First-principles data

tetragonal potassium tetrahydroborate by r²SCAN => average E_des (full H₂ desorption) 1.32 eV per molecule, total releasable H₂ content by weight 7.47 %
sodium tetrahydroborate (NaBH₄) [P4₂/nmc, no. 137] by r²SCAN => average E_des (full H₂ desorption) 1.08 eV per molecule, total releasable H₂ content by weight 10.66 %